First-principles data

Formula, Symmetry, System, Theory, Remark, Result
LuZn2, Imma, r2SCAN-optimized geometry with lattice parameters a < b < c, r2SCAN meta-GGA, -, "product ρλ of resistivity and mean free path (constant mean free path, along a) 11.7 ×10⁻¹⁶ Ω m²; product ρλ of resistivity and mean free path (constant mean free path, along b) 13.5 ×10⁻¹⁶ Ω m²; product ρλ of resistivity and mean free path (constant mean free path, along c) 17.4 ×10⁻¹⁶ Ω m²; product ρλ of resistivity and mean free path (constant mean free path, from the conductivity's mean over directions) 13.8 ×10⁻¹⁶ Ω m²"
As6Ir7Mg4, Im-3m, r2SCAN-relaxed structure, r2SCAN meta-GGA, -, product ρλ of resistivity and mean free path (constant mean free path) 26.0 ×10⁻¹⁶ Ω m²
C2MoY, Pnma, "relaxed using the r2SCAN functional, b the shortest axis and c the longest", DFT (PBEsol), -, "product ρλ of resistivity and mean free path (constant mean free path, along a) 26.8 ×10⁻¹⁶ Ω m²; product ρλ of resistivity and mean free path (constant mean free path, along b) 16.4 ×10⁻¹⁶ Ω m²; product ρλ of resistivity and mean free path (constant mean free path, along c) 18.9 ×10⁻¹⁶ Ω m²; product ρλ of resistivity and mean free path (constant mean free path, from the conductivity's mean over directions) 19.8 ×10⁻¹⁶ Ω m²"
PdGa5, I4/mcm, r2SCAN structure, LAK, -, "product ρλ of resistivity and mean free path (constant mean free path, along a) 34.2 ×10⁻¹⁶ Ω m²; product ρλ of resistivity and mean free path (constant mean free path, along c) 11.4 ×10⁻¹⁶ Ω m²; product ρλ of resistivity and mean free path (constant mean free path, from the conductivity's mean over directions) 20.5 ×10⁻¹⁶ Ω m²"
BaLi2Si, Pmmn, "structure optimized with r2SCAN, axes chosen so that b > c > a", HSE06 hybrid DFT, "its Fermi surface is small, so slight doping could change this greatly", "product ρλ of resistivity and mean free path (constant mean free path, along a) 250 ×10⁻¹⁶ Ω m²; product ρλ of resistivity and mean free path (constant mean free path, along b) 554 ×10⁻¹⁶ Ω m²; product ρλ of resistivity and mean free path (constant mean free path, along c) 451 ×10⁻¹⁶ Ω m²; product ρλ of resistivity and mean free path (constant mean free path, from the conductivity's mean over directions) 374 ×10⁻¹⁶ Ω m²"
Ni2Si2Zr, I4/mmm, r2SCAN-relaxed structure, r2SCAN meta-GGA, -, "product ρλ of resistivity and mean free path (constant mean free path, along a) 11.7 ×10⁻¹⁶ Ω m²; product ρλ of resistivity and mean free path (constant mean free path, along c) 7.21 ×10⁻¹⁶ Ω m²; product ρλ of resistivity and mean free path (constant mean free path, from the conductivity's mean over directions) 9.69 ×10⁻¹⁶ Ω m²"
Ag7Ca2, Cmcm, "relaxed using the r2SCAN functional, b the shortest axis and c the longest", LAK, -, "product ρλ of resistivity and mean free path (constant mean free path, along a) 17.1 ×10⁻¹⁶ Ω m²; product ρλ of resistivity and mean free path (constant mean free path, along b) 17.1 ×10⁻¹⁶ Ω m²; product ρλ of resistivity and mean free path (constant mean free path, along c) 15.1 ×10⁻¹⁶ Ω m²; product ρλ of resistivity and mean free path (constant mean free path, from the conductivity's mean over directions) 16.4 ×10⁻¹⁶ Ω m²"
FeB-type HfSi, -, -, r2SCAN+SOC, not checked against measurements, "product ρλ of resistivity and mean free path (constant mean free path, along a) 39.7 ×10⁻¹⁶ Ω m²; product ρλ of resistivity and mean free path (constant mean free path, along b) 35.1 ×10⁻¹⁶ Ω m²; product ρλ of resistivity and mean free path (constant mean free path, along c) 47.6 ×10⁻¹⁶ Ω m²; product ρλ of resistivity and mean free path (constant mean free path, averaged over directions) 40.2 ×10⁻¹⁶ Ω m²"
PdScSi, Pnma, "relaxed using the r2SCAN functional, b the shortest axis and c the longest", DFT (PBEsol), -, "product ρλ of resistivity and mean free path (constant mean free path, along a) 29.8 ×10⁻¹⁶ Ω m²; product ρλ of resistivity and mean free path (constant mean free path, along b) 10.1 ×10⁻¹⁶ Ω m²; product ρλ of resistivity and mean free path (constant mean free path, along c) 28.2 ×10⁻¹⁶ Ω m²; product ρλ of resistivity and mean free path (constant mean free path, from the conductivity's mean over directions) 17.9 ×10⁻¹⁶ Ω m²"
AuPb3, I-42m, r2SCAN-relaxed structure, DFT (PBEsol), -, "product ρλ of resistivity and mean free path (constant mean free path, along a) 25.2 ×10⁻¹⁶ Ω m²; product ρλ of resistivity and mean free path (constant mean free path, along c) 14.8 ×10⁻¹⁶ Ω m²; product ρλ of resistivity and mean free path (constant mean free path, from the conductivity's mean over directions) 20.4 ×10⁻¹⁶ Ω m²"
L21 CuNi2Sn, -, r2SCAN-relaxed structure, DFT (PBEsol), the lattice has imaginary phonons at 295 K in one or more functionals, product ρλ of resistivity and mean free path (constant mean free path) 7.09 ×10⁻¹⁶ Ω m²
cubic Laves phase Al2Lu, Fd-3m, -, RPBE, not checked against measurements, product ρλ of resistivity and mean free path (constant mean free path) 14.0 ×10⁻¹⁶ Ω m²
Ga2MgSc2, P4/mbm, r2SCAN-relaxed structure, DFT (PBEsol), -, "product ρλ of resistivity and mean free path (constant mean free path, along a) 20.4 ×10⁻¹⁶ Ω m²; product ρλ of resistivity and mean free path (constant mean free path, along c) 11.8 ×10⁻¹⁶ Ω m²; product ρλ of resistivity and mean free path (constant mean free path, from the conductivity's mean over directions) 16.4 ×10⁻¹⁶ Ω m²"
B3V2, Cmcm, "r²SCAN geometry, c < a < b setting", LAK, -, "product ρλ of resistivity and mean free path (constant mean free path, along a) 10.3 ×10⁻¹⁶ Ω m²; product ρλ of resistivity and mean free path (constant mean free path, along b) 12.9 ×10⁻¹⁶ Ω m²; product ρλ of resistivity and mean free path (constant mean free path, along c) 8.14 ×10⁻¹⁶ Ω m²; product ρλ of resistivity and mean free path (constant mean free path, from the conductivity's mean over directions) 10.1 ×10⁻¹⁶ Ω m²"
AuCu3-type YSn3, Pm-3m, -, r2SCAN meta-GGA, not checked against measurements; the phonons aren't converged, product ρλ of resistivity and mean free path (constant mean free path) 9.11 ×10⁻¹⁶ Ω m²
B2 ScAl, Pm-3m, -, r2SCAN meta-GGA, not checked against measurements, product ρλ of resistivity and mean free path (constant mean free path) 19.7 ×10⁻¹⁶ Ω m²
Br2La2P, P-3m1, r2SCAN-relaxed structure, LAK, "without dispersion, so weakly bound layers or chains may lie too far apart", "product ρλ of resistivity and mean free path (constant mean free path, along a) 23.1 ×10⁻¹⁶ Ω m²; product ρλ of resistivity and mean free path (constant mean free path, along c) 2440 ×10⁻¹⁶ Ω m²; product ρλ of resistivity and mean free path (constant mean free path, from the conductivity's mean over directions) 34.5 ×10⁻¹⁶ Ω m²"
CaGe2Pt2, P4/nmm, r2SCAN-relaxed structure, DFT (PBEsol), -, "product ρλ of resistivity and mean free path (constant mean free path, along a) 9.37 ×10⁻¹⁶ Ω m²; product ρλ of resistivity and mean free path (constant mean free path, along c) 84.9 ×10⁻¹⁶ Ω m²; product ρλ of resistivity and mean free path (constant mean free path, from the conductivity's mean over directions) 13.3 ×10⁻¹⁶ Ω m²"
ZrGeSb, P4/nmm, r2SCAN structure, LAK, -, "product ρλ of resistivity and mean free path (constant mean free path, along a) 13.8 ×10⁻¹⁶ Ω m²; product ρλ of resistivity and mean free path (constant mean free path, along c) 61.5 ×10⁻¹⁶ Ω m²; product ρλ of resistivity and mean free path (constant mean free path, from the conductivity's mean over directions) 18.6 ×10⁻¹⁶ Ω m²"
ZrTe3, P21/m, "r2SCAN structure, axes b < a < c", LAK, "without dispersion, so weakly bound layers or chains may lie too far apart", "product ρλ of resistivity and mean free path (constant mean free path, from the conductivity's mean over directions) 44.2 ×10⁻¹⁶ Ω m²"
beta1-NiZn, P4/mmm, -, RPBE, not checked against measurements, "product ρλ of resistivity and mean free path (constant mean free path, along a) 13.8 ×10⁻¹⁶ Ω m²; product ρλ of resistivity and mean free path (constant mean free path, along c) 6.68 ×10⁻¹⁶ Ω m²; product ρλ of resistivity and mean free path (constant mean free path, averaged over directions) 10.2 ×10⁻¹⁶ Ω m²"
Hf2Ga3, Fdd2, "r2SCAN structure, axes c < a < b", r2SCAN+SOC, -, "product ρλ of resistivity and mean free path (constant mean free path, along a) 22.6 ×10⁻¹⁶ Ω m²; product ρλ of resistivity and mean free path (constant mean free path, along b) 25.3 ×10⁻¹⁶ Ω m²; product ρλ of resistivity and mean free path (constant mean free path, along c) 13.3 ×10⁻¹⁶ Ω m²; product ρλ of resistivity and mean free path (constant mean free path, from the conductivity's mean over directions) 18.9 ×10⁻¹⁶ Ω m²"
Al2CaSi2, P-3m1, r2SCAN-relaxed structure, DFT (PBEsol), -, "product ρλ of resistivity and mean free path (constant mean free path, along a) 45.6 ×10⁻¹⁶ Ω m²; product ρλ of resistivity and mean free path (constant mean free path, along c) 81.9 ×10⁻¹⁶ Ω m²; product ρλ of resistivity and mean free path (constant mean free path, from the conductivity's mean over directions) 53.5 ×10⁻¹⁶ Ω m²"
B32 InLi, -, r2SCAN-relaxed structure, DFT (PBEsol), the lattice has imaginary phonons at 295 K in one or more functionals, product ρλ of resistivity and mean free path (constant mean free path) 32.5 ×10⁻¹⁶ Ω m²